Within DFT (PBE), a nanosheet of HfSnSeSTe<sub>2</sub> is found to have a density of states within about 0.4 eV of the Fermi level of 0.257 states/eV per atom and an energy of mixing from HfSnSe2Te2 and HfSnS2Te2 as such sheets of 1.342 meV/atom. a (100)-oriented InGa<sub>2</sub>N<sub>3</sub> surface (space group Cmc2<sub>1</sub>, No. 36) (slab thickness = 5.0 Å) was studied in PW91, where its electron affinity equals 4.75 eV. a (11-20)-oriented Al<sub>3</sub>As<sub>2</sub>Sb surface (space group P3m1, No. 156) (slab thickness = 4.1 Å) was studied in DFT (r2SCAN), where its ionization potential equals 5.74 eV. Ba3Au2 (space group R-3) was studied in DFT (PBEsol), where its density of states within about 0.4 eV of the Fermi level equals 0.844 states/eV per atom. Al<sub>4</sub>GeO<sub>8</sub> (space group C2/m, No. 12) was studied in DFT (PBEsol), where its hole mass (harmonic mean over directions) equals 5.189 m_e. Within SevenNet-0 (machine-learned potential), Cu<sub>4</sub>Al (space group R-3m, No. 166) is found to have a volume of 12.4 Å³/atom. Within DFT (PBE), the (010) surface of WMo (space group Cmmm) (6.7 Å film) is found to have a work function of 4.76 eV. Within rSCAN, ScNbGa<sub>2</sub> (space group P4/mmm, No. 123) is found to have a density of states within about 0.2 eV of the Fermi level of 0.602 states/eV per atom and a mean Fermi velocity of 3.063 10⁵ m/s. Within AM05, selenium substituting for arsenic (SeAs) (next to 1 B) in Al<sub>2</sub>BAs<sub>3</sub> (space group P3m1, No. 156) (substituted fraction x = 1/12) (remark: doubtful: it includes the strain energy of another functional's geometry) is found to have a substitution energy of 0.27 eV. chalcopyrite Ga<sub>0.5</sub>Al<sub>0.5</sub>P was studied in DFT (PBEsol), where its lattice constant a equals 5.455 Å, its lattice constant c equals 10.91 Å, its density equals 3.245 g/cm³, its mean distance to the nearest neighbour equals 2.361 Å and its shortest distance between two atoms equals 2.359 Å. A nanosheet of YCl (space group R-3m, No. 166) (2-layer stack) was studied in PBE+D3(BJ), where its cleavage energy equals 0.24 J/m2. A neutral carbon interstitial (C<sub>i</sub>) in CoAgCu<sub>2</sub> (space group Pmm2, No. 25) (supercell size: 32 atoms, reference: pure elements) was studied in MACE-MPA-0 (machine-learned potential), where its formation energy equals 0.68 eV. Cr substituting for W (site 2 of 2) in W3MoSe8 (space group Imm2) (1 in 6) was studied in GFN1-xTB (tight binding), where its calculated widest gap near the Fermi level equals 0.740 eV and its calculated gap between filled and empty levels equals 0.740 eV. The (100) surface of HfWTe8 (space group P422) (6.5 Å film) was studied in DFT (PBE), where its density of states within about 0.2 eV of the Fermi level equals 0.736 states/eV per atom. BaSrF4 (space group R-3m) was studied in DFT (PBEsol) (remark: doubtful: it includes the strain energy of another functional's geometry), where its formation energy equals -3.90 eV/atom. Within PET-MAD-S 1.6 (machine-learned potential), the (111) surface of Al (space group Fm-3m) (4.7 Å film) is found to have a surface energy of 0.89 J/m2. In experiments on Al (fcc, Fm-3m), the mean surface energy is 1.14 J/m². a (010)-oriented MnP-type PtSi surface (slab thickness = 7.2 Å) was studied in DFT (r2SCAN), where its surface energy equals 1.58 J/m2. Within DFT (r2SCAN), CoWP (space group Pnma) is found to have a lattice constant a of 5.759 Å, a lattice constant b of 3.729 Å and a lattice constant c of 6.684 Å. Within PBE+D3, arsenic substituting for tellurium (AsTe) (site 1 of 4) in ordered In<sub>0.25</sub>Ga<sub>0.75</sub>Te (space group P3m1, No. 156) (doped with 25% arsenic) (remark: doubtful) is found to have a net spin moment of the cell of 0.101 μB and a largest spin moment on one atom of 0.059 μB. C substituting for N (site 2 of 2) in beta-Sn3N4 (space group P63/m) (1 in 16) was studied in DFT (PBEsol), where its net spin moment of the cell equals 0.984 μB and its largest spin moment on one atom equals 0.367 μB. A neutral titanium antisite on the hafnium site (TiHf) in HfTiSO (space group P3m1, No. 156) (supercell of 36 atoms) was studied in DFT (PBE), where its calculated gap between filled and empty levels equals 0.000 eV. Within DFT (PBEsol), a (111)-oriented L12 LaTl<sub>3</sub> surface (slab thickness = 8.3 Å) is found to have a density of states within about 0.2 eV of the Fermi level of 1.004 states/eV per atom. Nb<sub>2</sub>CN (space group R-3m, No. 166) was studied in DFT (PBE), where its volume equals 11.1 Å³/atom. PbCdSeTe (space group R3m, No. 160) was studied in HSEsol (remark: doubtful: the step to a band edge, which was taken from another method's bands, may not hold here), where its calculated smallest direct gap equals 1.211 eV.